A Sn-for-As substitution (SnAs) in AsBi₃S₃ (P2₁/m, no. 11) (site fraction 1/4) was studied in HSE06 (remark: doubtful: it includes the strain energy of another functional's geometry), where its ΔE_sub equals 1.55 eV.

Within r2SCANh, Te substituting for Si (site 1 of 2) in SiO2 (C2/c) (1 in 12) is found to have a theoretical largest energy gap near the Fermi level of 5.109 eV and a theoretical E_LUMO − E_HOMO of 5.109 eV. Measurements on undoped SiO2 (phase not stated) find a band gap of 9.0 eV (300 K).

Within HSE06, a Si-for-P substitution (SiP) in CrLaO₈P₂ (P-3, no. 147) (site fraction 1/6) is found to have a theoretical largest energy gap near the Fermi level of 4.322 eV, a theoretical E_LUMO − E_HOMO of 0.497 eV, a M_tot per cell of 8 μB and a largest on-site spin moment of 2.355 μB.

Fe₂Ni₃Pt₂(1 0 0) (C2/m, no. 12) (thickness t = 12.2 Å) was studied in PBEsol, where its net magnetization equals 1.21 μ_B/atom.

The (101) surface of Zr2TaGe2 (P4/mbm) (9.9 Å film) was studied in HSE06, where its theoretical E_gap equals 0.00 eV.

A Hf-for-La substitution (HfLa) in LaP₂Rh₂ (Cmme, no. 67) (site fraction 1/6) was studied in optB88-vdW (remark: doubtful: it includes the strain energy of another functional's geometry), where its ΔE_sub equals 1.96 eV.

Within HSE06, the (100) surface of La4Ag2O (I4/mmm) (12.4 Å film) is found to have a density of electronic states g(E) within roughly 0.2 eV on either side of the Fermi level of 0.866 states/eV per atom.

Within LDA, Cu₂NiZn₃(1 1 0) (P4/mmm, no. 123) (thickness t = 5.6 Å) is found to have a vacuum work function of 4.23 eV.

A slab cut parallel to the (010) plane of La₂Pd₂RhSn₃Y (~13 Å thick ({10-10} of the parent hexagonal lattice)) was studied in SOGGA, where its density of electronic states g(E) within roughly 0.2 eV on either side of the Fermi level equals 0.605 states/eV per atom.

Within MS0, a neutral Pd-on-Zr antisite defect (PdZr) in Pd₃Zr (I4/mmm, no. 139) (supercell size: 32 atoms) is found to have a density of electronic states g(E) within roughly 0.4 eV on either side of the Fermi level of 0.537 states/eV per atom.

Within PBEsol, BaGa₂Ir(10-10) (P6₃/mmc, no. 194) (thickness t = 7.4 Å) is found to have a vacuum work function of 3.31 eV.

Within r²SCAN, Cl₄FePd (I-4, no. 82) (remark: doubtful) is found to have a lattice parameter a of 6.981 Å.